Computed values

Formula	Symmetry	Case	Theory	Remark	Result
4H-SiC	-	Ta incorporated on the Si sublattice, on the 2a site with 4 C neighbours at a mean 1.88 Å	HSE06	spin-orbit coupling matters here, and is left out; less sure for a partly filled d or f shell; a lower state may be missing; a charge may not be stable; the host's gap may be too narrow	(0/-) thermodynamic transition level above the valence band edge 3.11 eV; (0/-) thermodynamic transition level below the conduction band edge 0.03 eV
polar orthorhombic HfO2	Pca21	Pd diffusing interstitially, path: the lowest for long-range travel along one line, charge 0	r2SCAN	a rival form or path lies close; it may have changed its form; not checked against measurements	diffusion barrier at +2% equibiaxial strain in the (001) plane 0.534 eV